Simulation summary

crystal & space group & case & functional & remark & result \\
\hline
bare Ru(0001) slab & - & reaction [C4H9S]* + Hf(OiPr)4 → OiPr* + [C4H9S]Hf(OiPr)3 (Hf(OiPr)4 = tetraisopropoxohafnium) at a full inhibitor layer of butanethiol (bound by BuSH → C4H9S* + ½ H2; 5.7 per nm²), less one molecule per cell,, supercell area 1.57 nm², p$_{gas}$ = 10 Pa & transition-state theory on rev-vdW-DF2//r2SCAN+rVV10 & not checked against measurements; a structure isn't fully relaxed; from a constrained structure, not a true saddle; with estimated vibrations & log10[k(250 °C)/s⁻¹] for the adsorbed precursor state reacting -39.7 \\
amorphous In-Ga-Zn oxide (In:Ga:Zn = 2:1:2) & - & Zn atom (bonded to 5 O at 2.01 to 2.27 Å), defect-free, quenched sample 1 & LAK on r2SCAN geometries & such values missed their lab check; a learned potential made the glass & ⁶⁷Zn quadrupolar coupling constant C_Q -14.1 MHz \\
Al$_{3}$Sc (scandium trialuminide) & Pm-3m & bound I–vacancy pair, with the vacancy on the Sc site,, I coordinated by 3 Sc and 9 Al, one Al displaced from its lattice site onto the Sc sublattice & DFT-r2SCAN & - & d$_{min}$(I-Sc) 2.90 Å; d$_{min}$(I-Al) 3.02 Å; distance from I to the nearest ideal Al lattice site (vacant) 0.01 Å \\
amorphous HfO$_{2}$ layer between Ru(0001) electrodes & - & interface (1) & DFT-HSE06 & one small model of the interface; run without spin; this method failed its lab check & SBH for electrons at the metal/oxide contact 2.34 eV \\
Si (silicon) & - & pair made of B at a substitutional site and N at a substitutional site ($\mathrm{B_{Si}}$–$\mathrm{N_{Si}}$), ground-state structure at each charge state q & DFT-HSE06 & - & lowest principal value of the defect elastic dipole, q = -1, Fermi energy at the valence-band maximum (expansion positive) -26.4 eV; middle eigenvalue of the elastic dipole tensor, charge state -1, E$_{F}$ at the valence band maximum (positive for lattice expansion) -26.4 eV; largest elastic dipole eigenvalue at charge -1, Fermi energy at the valence-band maximum (positive if the lattice expands) -4.5 eV \\
low-density a-InGaZnO$_{4}$ (ρ = 4.75 g/cm³) & - & O atom (bonded to 2 In and 1 Ga; 3.79 Å from the defect) at interstitial H (charge -1; as H on metal; nearest metals In at 1.8 Å, Ga at 3.0 Å, Ga at 3.0 Å, In at 3.0 Å and Zn at 3.1 Å) & DFT-r2SCAN & such values missed their lab check; a learned potential made the glass; usually not the lowest form at this charge & ¹⁷O NMR quadrupolar coupling parameter C_Q 4.51 MHz; EFG asymmetry parameter η 0.76 \\
Σ11 (113)[1-10] symmetric tilt grain boundary in rock-salt MgO & - & - & RPA & not checked against measurements; a coarse k-mesh & specific grain boundary energy 2.826 J m⁻² \\
β-Si3N4(0001) with 6.0 NH2 and 6.0 NH per nm² & - & band of the symmetric N-H stretch of weakly hydrogen-bonded NH2 bonded to Si (2 modes per cell) at the reacting site before the step N-H* + SiMe3Cl → N-SiMe2Cl* + CH4, 1.5 nm² cell & rev-vdW-DF2 & not checked against measurements & infrared intensity per cell for polarization perpendicular to the surface 0.0 km/mol \\
Hf$_{0.5}$Zr$_{0.5}$O$_{2}$:Y (12.5 cat%) in the monoclinic P21/c phase with compensating V_O on 3.12% of sites & - & polar-phase (111) in-plane lattice, ε$_{∥}$ = +2%, this phase in its lowest-energy epitaxial orientation, single quasirandom Hf$_{14}$Zr$_{14}$Y$_{4}$O$_{62}$ supercell & r2SCAN+rVV10 & not checked against measurements & ⟨ε^S⟩, static relative permittivity 19.2; static ε^S$_{33}$ in the film frame, long axis at ~55° and twofold axis at ~55° to the film normal, normal within the obtuse monoclinic angle 19.6; average high-frequency dielectric constant ε$_{∞}$ 4.70; minimum principal value of the static relative permittivity tensor at fixed strain 16.9; middle eigenvalue of the static dielectric tensor at fixed strain 19.7; ε$_{max}$^S (static, largest principal value) 20.9 \\
a-In-Ga-Zn-O (In:Ga:Zn = 1:3:2) containing an F_i defect & - & site mean, E$_{F}$ set to the CBM, μ = ½E(F$_{2}$) & HISS & a learned potential made the glass; not checked against measurements & energy required to form the defect in charge state -1 -4.04 eV \\
oxidation of the silicon–hydrogen bond of Si(OH)$_{2}$F-H with H$_{2}$O$_{2}$ in aqueous medium & - & multistep oxidation in 1 M etchant with 3 extra explicit solvent waters & LC-ωPBE-D3(BJ)/SMD//B3LYP-D4 & this method missed its lab check & ΔG‡(25 °C, largest rise from reactants or any earlier minimum) 120.6 kJ/mol; lg(k/s⁻¹) per bond from Eyring theory at 25 °C and c(etchant) = 1 mol/L -8.3 \\
GaN (gallium nitride) & - & Li substitutional on Ga ($\mathrm{Li_{Ga}}$), each chemical potential set to the energy per atom of the pure element & rev-vdW-DF2 with HSE06 band edges & not checked against measurements & formation energy (E$_{F}$ = E$_{g}$/2) 2.62 eV; favored charge state for the Fermi level at the gap center -2 e \\
formation of the VH$_{2}$⁺/H⁻ ion pair (cation rearranged) in electron collisions with free VH$_{3}$ molecules & - & - & B2GP-PLYP-D3(BJ)//ωB97X-D3(BJ) & not checked against measurements; an electronic state is unsure & thermodynamic energy threshold E$_{thr}$ at 0 K 8.24 eV \\
CuAl$_{2}$ (copper dialuminide) & I4/mcm & bound He–vacancy pair, with the vacancy on the Cu site,, He coordinated by 10 Al and 3 Cu, one Al atom displaced from its own site onto the Cu sublattice & DFT-r2SCAN & - & d$_{min}$(He-Al) 2.51 Å; d$_{min}$(He-Cu) 2.79 Å; distance from He to the nearest ideal Al lattice site (vacant) 0.53 Å \\
reaction of Co(acac)2* with O* to form Co(CH$_{3}$C(O)CHC(CH$_{2}$)O)(acac)* and OH* on the Co(0001) surface & - & acac: acetylacetonate & optB88-vdW//rev-vdW-DF2 & the same calculation in rev-vdW-DF2 missed its lab check; the barrier may be too low, as DFT didn't follow the whole path & ΔE‡ from the separately adsorbed reactants 0.84 eV \\
pristine Ru(0001) against a methylated amorphous SiO$_{2}$ model of SiOCH bearing 2.8 Si-CH$_{3}$ and 1.4 OH groups per nm² & - & initial uptake of tricarbonyl(2,3-dimethylbutadiene)ruthenium after the inhibitor acetic acid (100 Pa; a layer with a one-molecule gap in each cell wherever it stays, which leaves SiOCH with none), p$_{precursor}$ = 10 Pa & transition-state theory on r2SCAN+rVV10 (no better than guessing on published processes) & this method missed its lab check on sticking probabilities; first steps on ideal surfaces, not a film's selectivity; one patch of a glass that a learned potential made; the limits are for a further step that takes 1 s or no time; the slab may have a lower form; this approach missed its lab check on selectivity; uptake on Ru(0001) is rough; uptake on SiOCH may be too low & lower limit of log10 of the uptake-rate ratio Ru(0001)/SiOCH at 150 °C -11.9; lower limit of log10 of the uptake-rate ratio Ru(0001)/SiOCH at 250 °C -9.7; lower limit of log10 of the uptake-rate ratio Ru(0001)/SiOCH at 350 °C -8.2; log10(uptake rate on Ru(0001) / uptake rate on SiOCH) at 150 °C, upper limit -10.6; log10(uptake rate on Ru(0001) / uptake rate on SiOCH) at 250 °C, upper limit -7.0; log10(uptake rate on Ru(0001) / uptake rate on SiOCH) at 350 °C, upper limit -5.5 \\